When a slab model of the orthorhombic Pca21 HfO2 (101) surface (free-standing, 8 cation layers) (polar axis c, with 4 H2O taken up on each face and 1 × (H⁺ taken off on the positive face and H⁺ added on the negative face) per 36 Å² cell) is calculated with PBEsol on r²SCAN+rVV10 geometries (remark: not checked against measurements; the bare film is only metastable), the H2O adsorption energy per cell relative to the bare film (negative = favorable) is -11.530 eV.
We ran HSE06 hybrid DFT on missing O atom near the interface of a SiO2 film on Si(110) (0.7 Å into the amorphous SiO2 from interface 1, at a site bonded to 2 Si) (remark: one site in one model; shallow levels aren't counted) and found that its stable charge state throughout the Si band gap is 0.00 e.